Task: estimate the HSE06-D3(BJ)//r²SCAN+rVV10 result for the reaction O-H* + TaCl5 → O-TaCl4* + HCl (first ligand exchange) on SiO2(101) surface (α-cristobalite) bearing 4.9 OH/nm² as single silanols (surface supercell of 1.63 nm²) (remark: not checked against measurements).
Answer: adsorption energy before reaction (negative if bound) -1.22 eV, reaction energy (from the separated reactants to the separated products) -0.73 eV, reaction energy (from the separated reactants to the separated products, at the best site found) -0.71 eV, reaction energy (from the separated reactants to the adsorbed products, before desorption) -1.14 eV and desorption energy of the gaseous product 0.41 eV

Task: estimate the rev-vdW-DF2//r²SCAN+rVV10 result for the reaction GeH4(g) + H* → GeH3* + H2(g) (exchange with a surface group; the molecule's Ge atom gives one of its own H atoms to the leaving group, and takes the surface's) at a surface Si atom at a step's edge on Si(001)-(2×1)-H surface with SB steps (unrebonded) (surface supercell of 4.73 nm²) (remark: not checked against measurements).
Answer: adsorption energy before reaction (negative if bound) -0.20 eV, reaction energy (from the separated reactants to the separated products) -0.16 eV, reaction energy (from the separated reactants to the adsorbed products, before desorption) -0.21 eV and desorption energy of the gaseous product 0.04 eV

Q: What does HSE06-D3(BJ)//r²SCAN+rVV10 give for the reaction Ge-H* + AlMe3 → Ge-AlMe2* + CH4 (ligand exchange on a hydrogen-ended surface) on Ge(100)-(2×1), with one H on each dimer atom (1.28 nm² cell) (remark: not checked against measurements)?
A: The adsorption energy before reaction (negative if bound) is -0.71 eV, the reaction energy (from the separated reactants to the separated products) is -1.09 eV, the reaction energy (from the separated reactants to the adsorbed products, before desorption) is -1.34 eV and the desorption energy of the gaseous product is 0.25 eV.

Q: What does ωB97M-V//r²SCAN+rVV10 with a CCSD(T) cluster correction give for the reaction SiHCl(g) + H* → SiH2Cl* (insertion in a surface bond) at a surface Si atom at a step's edge on hydrogen-terminated 4H-SiC (000-1) with bilayer-height steps (surface supercell of 2.62 nm²) (remark: not checked against measurements)?
A: The adsorption energy before reaction (negative if bound) is -0.75 eV and the reaction energy (from the separated reactants to the product) is -2.00 eV.

Q: What does rev-vdW-DF2//r²SCAN+rVV10 give for the reaction GeH4(g) → GeH3* + H* (dissociative adsorption) at the two atoms of one dimer (bare Si and bare Si) on clean Si(001)-2×1, with one Ge atom in the nearest like top site that isn't bonded to the site (2.36 nm² cell) (remark: not checked against measurements)?
A: The adsorption energy before reaction (negative if bound) is -0.47 eV and the reaction energy (from the separated reactants to the product) is -2.15 eV.

Task: estimate the HSE06-D3(BJ)//r²SCAN+rVV10 result for the etch step HF(g) → F (on 1 Hf) + H (on 1 O) (HF splitting its H-F bond, starting over Hf and O) on hydroxylated monoclinic HfO2(-111), with 2.3 terminal OH, 2.3 bridging OH and 2.3 H2O per nm² (1.31 nm² cell) (remark: not checked against measurements).
Answer: adsorption energy before reaction (negative if bound) -0.74 eV, reaction energy (from the separated reactants to the product) -1.54 eV and energy of the same dissociation (from the separated reactants to its lowest product found, which may be bonded otherwise than in the equation) -1.60 eV

Q: What does r²SCAN+rVV10 give for the etch step (*N)2(*NH)SiH + H2O(g) → (*N)2SiH(OH)···*NH2 (H2O adding across the Si-N back bond (to *NH)) on NH2/NH-terminated β-Si3N4(0001) (6.0 NH2/nm², 6.0 NH/nm²) (in-plane cell area of 1.50 nm²) (remark: not checked against measurements)?
A: The adsorption energy before reaction (negative if bound) is -0.45 eV and the reaction energy (from the separated reactants to the product) is 0.44 eV.